Calculations on Sn on Ga's site in zinc-blende GaP in F-43m (charge +1, no free-carrier scattering, 1e20 defects/cm³) with PBEsol (partly with r2SCAN force constants) + T-matrix and Boltzmann transport (remark: the same calculation in r2SCAN missed its lab check on dopants that give free carriers; the defect's scattering is probably a little low) yield a ⟨τ<sub>ph</sub>-def⁻¹⟩ at 0.5 THz of 0.0063 ns⁻¹, a ⟨τ<sub>ph</sub>-def⁻¹⟩ at 1 THz of 0.13 ns⁻¹, a ⟨τ<sub>ph</sub>-def⁻¹⟩ at 1.5 THz of 1.1 ns⁻¹, a ⟨τ<sub>ph</sub>-def⁻¹⟩ at 2 THz of 11 ns⁻¹ and a ⟨τ<sub>ph</sub>-def⁻¹⟩ at 3 THz of 30 ns⁻¹. Calculations on wurtzite AlN with In on 16.7% of the cation sites, with the dopants confined to every second basal plane (stress-free, Al40In8N48 cell, uniform polarization reversal through the layered hexagonal structure) with HSE06 on r2SCAN+rVV10 geometries (remark: not checked against measurements) yield an activation barrier for ferroelectric switching of 333.2 meV per formula unit.